Calculated properties

[r2SCAN on r2SCAN+rVV10 geometries] amorphous InGaZnO4 surface at a coverage of 6.9 OH per nm², surface Zn atom (bonded to 5 O; 2.5 Å below the adsorbate-free surface's top heavy atom) beside reacted AlMe3 (split into C2H6Al (on O) and CH3 (on Ga)), coverage 0.86 per nm² (remark: one small patch, and a learned potential made the glass; the surface is metastable, as it has a lower form; other products may be lower): atoms-in-molecules (AIM) charge on Zn in the ground state = 1.33 e, Q_Bader of Zn (final state, incl. core-hole charge) = 1.93 e
[r²SCAN] wurtzite ZnO (P63mc), F on O's site next to Na on Zn's site, charge 0: mean QTAIM charge q(Zn) of 3 atoms 2.6 Å from the centre of the defect = 1.28 e, atoms-in-molecules (AIM) charge of one oxygen atom 2.7 Å from the defect's center = -1.29 e, mean QTAIM charge q(O) of 2 atoms 2.8 Å from the centre of the defect = -1.29 e, atoms-in-molecules (AIM) charge of one oxygen atom 3.0 Å from the defect's center = -1.27 e, mean QTAIM charge q(O) of 2 atoms 3.3 Å from the centre of the defect = -1.27 e, atoms-in-molecules (AIM) charge of one zinc atom 3.4 Å from the defect's center = 1.27 e